Calculations on a WMoGeSi3(010) slab [No. 38] (thickness t = 6.9 Å) with DFT (r2SCAN) yield a surface energy per unit area of 2.2 J m-2.
Calculations on a neutral nitrogen-site vacancy in δ′-dititanium nitride (30-atom cell, N-rich growth conditions) with WC (remark: doubtful: it includes the strain energy of another functional's geometry) yield an E_form of 5.3 eV.
Calculations on the (0001) facet of CrSn2 intermetallic [No. 180] (thickness t = 12.4 Å) with DFT (PBE) (remark: doubtful: it includes the strain energy of another functional's geometry) yield a surface energy per unit area of 0.3 J m-2.
Calculations on a neutral Li interstitial in Li2TaNbO6 [R3] (40-atom cell, from the pure elements) with SevenNet-l3i5 (machine-learned potential) yield an E_form of -1.3 eV.